First-principles data

crystal  space group  case  functional  remark  result
Ca5N2Se2  C2/m, #12  at 300 K  r2SCAN meta-GGA  -  median free path of the heat carriers 25 nm; median velocity of the phonons responsible for heat conduction 3.4 km s⁻¹; median τ of heat-carrying phonons 5.9 ps
barium gold oxide BaAu2O4  I41/a, #88  -  r2SCAN meta-GGA  -  pressure coefficient dω/dp of the highest optical phonon 3.9 cm-1/GPa; Grüneisen constant of the highest-frequency vibration 0.62; lowest mode Grüneisen constant from 50 cm-1 upwards 0.1; incompressibility 98 GPa
BaGe7P12  R-3  holes  HSE06 with spin–orbit coupling  -  S at carrier concentration 1e+18 cm⁻³ and T = 600 K 633 μV K⁻¹; S at carrier concentration 1e+19 cm⁻³ and T = 600 K 436 μV K⁻¹; S at carrier concentration 1e+20 cm⁻³ and T = 600 K 249 μV K⁻¹; S at carrier concentration 1e+21 cm⁻³ and T = 600 K 102 μV K⁻¹
BaPdSb2  Cmcm  -  r2SCAN meta-GGA  -  electron-phonon coupling strength 0.37; Σλ_ν/λ for the three lowest phonon branches (ν = 1–3) 22 %; superconducting transition temperature 0.00 K; superconducting Tc from anisotropic theory 0.11 K; Sommerfeld constant γ including the electron-phonon factor (1 + λ) 3.6 mJ/(K² mol of formula units); total DOS at the Fermi level (both spins) 0.28 per eV per atom
SnGeO3  R-3, #148  hole transport  HSE06 with spin–orbit coupling  -  (S²σ/τ)_max at T = 300 K 3.0 ×10¹⁰ W/(m K² s); (S²σ/τ)_max at T = 600 K 8.1 ×10¹⁰ W/(m K² s); (S²σ/τ)_max at T = 900 K 15 ×10¹⁰ W/(m K² s)
defect chalcopyrite HgGa2S4  I-4  -  r2SCAN meta-GGA  without LO-TO splitting  top zone-centre optical mode 363 cm⁻¹
strontium arsenide Sr5As4  Cmce, #64  electrons in the conduction band  r2SCAN with spin–orbit coupling  The undoped crystal's own electrons and holes change the coefficient by 10 μV/K or more up to 10¹⁸ per cm³ at 600 K and up to 10¹⁹ at 900 K, and the second set's often at heavier doping and lower temperature too. Those values hang on the gap, and on giving electrons and holes the same relaxation time. r2SCAN usually makes a gap too narrow. HSE06 gives these bands a gap of 1.03 eV  S at carrier concentration 1e+18 cm⁻³ and T = 900 K -54 μV K⁻¹; S at carrier concentration 1e+19 cm⁻³ and T = 900 K -318 μV K⁻¹; S at carrier concentration 1e+20 cm⁻³ and T = 900 K -368 μV K⁻¹; S at carrier concentration 1e+21 cm⁻³ and T = 900 K -172 μV K⁻¹
diindium trioxide  Pbcn, #60  at 600 K  r2SCAN meta-GGA  -  phononic part of the thermal conductivity 5.6 W/m·K; κL (isotopically pure) 5.6 W/m·K; phonon thermal conductivity for a grain size of 100 nm 3.9 W/m·K; phonon thermal diffusivity 1.8 mm²/s; CV per unit volume 3.16 MJ/(m³ K); heat-capacity-weighted phonon–phonon linewidth in per cent of frequency 4.2
Ca4Te2SeS  P2/m, #10  hole transport  HSE06 with spin–orbit coupling  -  S at carrier concentration 1e+18 cm⁻³ and T = 600 K 489 μV K⁻¹; S at carrier concentration 1e+19 cm⁻³ and T = 600 K 295 μV K⁻¹; S at carrier concentration 1e+20 cm⁻³ and T = 600 K 132 μV K⁻¹; S at carrier concentration 1e+21 cm⁻³ and T = 600 K 55 μV K⁻¹
AgGa5Se4S4  P-42m, #111  hole transport  HSE06 with spin–orbit coupling  -  S at carrier concentration 1e+18 cm⁻³ and T = 900 K 716 μV K⁻¹; S at carrier concentration 1e+19 cm⁻³ and T = 900 K 518 μV K⁻¹; S at carrier concentration 1e+20 cm⁻³ and T = 900 K 320 μV K⁻¹; S at carrier concentration 1e+21 cm⁻³ and T = 900 K 128 μV K⁻¹
RbNaO  P4/nmm  electrons  r2SCAN with spin–orbit coupling  -  S at carrier concentration 1e+18 cm⁻³ and T = 300 K -357 μV K⁻¹; S at carrier concentration 1e+19 cm⁻³ and T = 300 K -171 μV K⁻¹; S at carrier concentration 1e+20 cm⁻³ and T = 300 K -49 μV K⁻¹
Ni2PdO4  Cmmm  -  r2SCAN+U  -  mean atomic volume 10.7 Å3/atom